Crystal, Symmetry, Theory, ⟨q_Bader⟩(Ba) [e], ⟨q_Bader⟩(Rh) [e], ⟨q_Bader⟩(Pt) [e], ⟨q_Bader⟩(Ag) [e]
Ba6RhPtAg2, P21/c, r2SCAN, 1.04, -1.79, -1.72, -1.35